Q: What does r2SCAN+SOC give for neutral Mo on the Ta site (next to 2 Mo, 2 Ta and 4 W) in Mo2 Ta3 W3 in Amm2 (cell size N_atoms = 32)?
A: The density of states within about 0.4 eV of the Fermi level is 0.512 states/eV per atom.

Task: estimate the r2SCAN+rVV10+SOC result for a Hg-on-In substitution in Ag5 In1 in R3m (1 in every 4 substituted) (remark: doubtful).
Answer: density of states within about 0.4 eV of the Fermi level 0.267 states/eV per atom

Q: What does r²SCAN give for Nb substituting for V (next to 2 Ru and 6 V) in V8Ru in I4/mmm (1 in 24)?
A: The density of states within about 0.4 eV of the Fermi level is 1.165 states/eV per atom.

Q: What does GGA-PBEsol give for neutral Ge on the Y site in Ge1 Pt2 Y1 in P6₃/mmc (cell size N_atoms = 32)?
A: The density of states within about 0.4 eV of the Fermi level is 0.399 states/eV per atom.

Q: What does GGA-PBEsol give for Al5 Mo2 Ru1 in P4/mmm?
A: The density of states within about 0.4 eV of the Fermi level is 0.726 states/eV per atom.

Task: estimate the MS1 result for Ba5 Bi2 P1 in P1̄.
Answer: density of states within about 0.4 eV of the Fermi level 0.554 states/eV per atom

Q: What does MS-PBEl give for C3 Si1 Ti1 W1 in P3m1?
A: The density of states within about 0.4 eV of the Fermi level is 0.354 states/eV per atom.

Task: estimate the TM result for the neutral Si self-interstitial in Co1 Hf1 Si1 in P4/nmm (cell size N_atoms = 24).
Answer: density of states within about 0.4 eV of the Fermi level 0.542 states/eV per atom